| crystal | case | theory | remark | relative energy of the transition structure (zero: neutral passivated defect alone + gaseous HF) [eV] |
|---|---|---|---|---|
| a Ge dangling bond (backed by two Ge and one O) near the interface of HfO2 on Ge(001) | 0.4 Å into the Ge from interface 2, the lower (001) face of Ge against HfO2, total charge 0, reaction: among the atoms of Ge-H + HF, a step that breaks Ge-H, O-Hf, Hf-O, O-H and Hf-F and forms Ge-F, Hf-O and H-H | HISS | one path at one site in one model; a more direct path may be much lower; an end point may not be fully relaxed; may include a change elsewhere in the stack; more than one step, with one saddle converged; not checked against measurements | 0.52 |